First-principles data

formula	symmetry	system	theory	remark	result
Ti3Rh	Pm-3m	-	hybrid DFT (HSE06)	-	volume per atom 15.8 Å³ per atom
HfRhCuSi2	I-4m2, No. 119	-	DFT (PBEsol)	-	volume per atom 14.3 Å³ per atom
WInO4	Cmmm, No. 65	(001) biaxial strain, ε = +3%	vdW-DF-cx	-	electronic density of states near the Fermi level (within about 0.2 eV) 0.201 states/eV per atom; strain energy 18.54 meV per atom; mean in-plane stress (negative in compression) 7.872 GPa
Sr4S3O	C2/m, No. 12	-	r2SCAN+rVV10	-	volume per atom 24.5 Å³ per atom
MnNi3Ga2	P-3m1, No. 164	(0001) biaxial strain, ε = +0.75%	PBEsol+DMFT	-	largest local d moment surviving at long times in the paramagnet 3.528 Bohr magnetons; maximum instantaneous local moment of a d shell 3.683 Bohr magnetons
cubic antiperovskite manganese copper nitride	-	-	DFT (PBEsol)	not the ground state	lowest optical phonon frequency at Γ (imaginary shown as negative) 139.8 cm-1
Ta8MnMo	P-1, No. 2	P = 2.5 GPa	DFT (r2SCAN)	without LO-TO splitting	maximum zone-center phonon frequency (no LO-TO splitting) 251 cm-1
Ca2Si3GeO10	P-1	-	DFT (r2SCAN)	-	volume per atom 10.4 Å³ per atom
Sc2PdAu	Fm-3m, No. 225	-	hybrid DFT (HSE06)	-	volume per atom 18.8 Å³ per atom
Zr2AuZn	Cmmm, No. 65	-	HSE03	-	theoretical band-gap energy 0.00 eV
W5TiAl2	P-4m2, No. 115	-	DFT (r2SCAN)	-	electronic density of states near the Fermi level (within about 0.2 eV) 0.448 states/eV per atom
InGaSb2	P3m1, No. 156	-	DFT (r2SCAN)	-	volume per atom 32.0 Å³ per atom
PbSnSSe	R3m, No. 160	P = 1 GPa	DFT (PBEsol)	-	lowest optical phonon frequency at Γ (imaginary shown as negative) 44.05 cm-1
YFI2	P63/mmc, No. 194	-	rVV10	-	volume per atom 28.3 Å³ per atom
LaY3Pd4O10	Pm, No. 6	(001) biaxial strain, ε = -2.4%	PET-MAD-S 1.6 (machine-learned potential)	-	strain energy 11.51 meV per atom; mean in-plane stress (negative in compression) -6.182 GPa
SrPtGa2Si	I4mm, No. 107	-	DFT (PBEsol)	without LO-TO splitting	maximum zone-center phonon frequency (no LO-TO splitting) 330 cm-1
FeRh3Al2	P4/mmm, No. 123	-	optPBE-vdW	without LO-TO splitting	maximum zone-center phonon frequency (no LO-TO splitting) 363 cm-1
In2Ga2STe3	P3m1, No. 156	-	r2SCAN+D3(BJ)	-	formation energy per atom -0.49 eV per atom
Li2Na2ZrS3Se	P1, No. 1	-	DFT (r2SCAN)	-	static dielectric constant ε0 6.4
In4AlSb5	I-4m2	-	HISS	-	volume per atom 33.2 Å³ per atom
CoPd2Al3	P-3m1, No. 164	-	DFT (r2SCAN)	-	bulk modulus B 178 GPa
calcium magnesium dioxide	Pmmn, No. 59	(001) biaxial strain, ε = +0.8%	r2SCAN+D3(BJ)-ATM	-	static dielectric constant ε0 39.2
RbCdIrI2Br2Cl2	P1, No. 1	-	BEEF-vdW	-	electron effective mass 1.43 m0
GdSeF	P4/nmm, No. 129	-	B3LYP	-	theoretical band-gap energy 1.98 eV